Computed values

Rb2TaF2Br4 in C2/m, monoclinic, (110) surface plane, film 17.8 angstroms in thickness / HSE03+SOC / density of electronic states g(E) within roughly 0.2 eV on either side of the Fermi level 0.512 states/eV per atom
MgScIr2Ga2, thin (11-20)-oriented layer, approximately 9 Å thick, with Al on the outermost Ga sites / hybrid DFT (HSE06) (remark: doubtful) / density of electronic states g(E) within roughly 0.2 eV on either side of the Fermi level 0.294 states/eV per atom
Y3PdCu2 in P4/mmm, tetragonal, (110) surface plane, film 4.9 angstroms in thickness / rVV10 / density of electronic states g(E) within roughly 0.2 eV on either side of the Fermi level 0.984 states/eV per atom
wurtzite MnTe in P63mc, (11-20) surface, 6.6 Å film / optB86b-vdW (remark: not the ground state) / density of electronic states g(E) within roughly 0.2 eV on either side of the Fermi level 0.574 states/eV per atom / spin polarisation in the vicinity of the Fermi level -43.02 % / maximum local spin moment 4.270 Bohr magnetons
TiW2Mn in F-43m, cubic, (110) surface plane, film 8.6 angstroms in thickness / BLYP / density of electronic states g(E) within roughly 0.2 eV on either side of the Fermi level 0.939 states/eV per atom / spin polarisation in the vicinity of the Fermi level -11.69 % / maximum local spin moment 1.949 Bohr magnetons
La2Ni2Ag in P4/mbm, tetragonal, (101) surface plane, film 11.8 angstroms in thickness / DFT (r2SCAN) / density of electronic states g(E) within roughly 0.2 eV on either side of the Fermi level 0.731 states/eV per atom
Ag7Al3 in P-1, triclinic / hybrid DFT (HSE06) (remark: doubtful) / density of electronic states g(E) within roughly 0.2 eV on either side of the Fermi level 0.204 states/eV per atom
Ca2LaCu4Ga2 in C2/m, monoclinic / DFT (r2SCAN) / density of electronic states g(E) within roughly 0.2 eV on either side of the Fermi level 0.563 states/eV per atom
Ru2Co3Ni2 in R3m, rhombohedral / DFT (r2SCAN) / density of electronic states g(E) within roughly 0.2 eV on either side of the Fermi level 1.137 states/eV per atom / spin polarisation in the vicinity of the Fermi level -31.13 % / maximum local spin moment 2.057 Bohr magnetons
MgSc4AgZn2 in R-3m, (11-20) surface, 11.9 Å film / DFT (r2SCAN) / density of electronic states g(E) within roughly 0.2 eV on either side of the Fermi level 0.934 states/eV per atom
Rh3In in Pmmn, orthorhombic, (100) surface plane, film 9.0 angstroms in thickness / hybrid DFT (HSE06) / density of electronic states g(E) within roughly 0.2 eV on either side of the Fermi level 0.568 states/eV per atom
Co3Pt2Al in P4/mmm / MS0 / density of electronic states g(E) within roughly 0.2 eV on either side of the Fermi level 0.432 states/eV per atom / spin polarisation in the vicinity of the Fermi level -9.35 % / maximum local spin moment 2.137 Bohr magnetons
copper germanium telluride (Cu2GeTe3) in Imm2, orthorhombic, (010) surface plane, film 12.6 angstroms in thickness / DFT (r2SCAN) / density of electronic states g(E) within roughly 0.2 eV on either side of the Fermi level 0.151 states/eV per atom
Nb2Si in I4/mcm, tetragonal, (101) surface plane, film 9.8 angstroms in thickness / DFT (LDA) / density of electronic states g(E) within roughly 0.2 eV on either side of the Fermi level 0.894 states/eV per atom
half-Heusler GdPdBi, (110) surface plane, film 11.8 angstroms in thickness / DFT (r2SCAN) / density of electronic states g(E) within roughly 0.2 eV on either side of the Fermi level 0.132 states/eV per atom / spin polarisation in the vicinity of the Fermi level 40.14 % / maximum local spin moment 7.093 Bohr magnetons
Hf4Fe in I4/m, tetragonal / DFT (r2SCAN) / density of electronic states g(E) within roughly 0.2 eV on either side of the Fermi level 0.952 states/eV per atom / spin polarisation in the vicinity of the Fermi level 1.67 % / maximum local spin moment 1.283 Bohr magnetons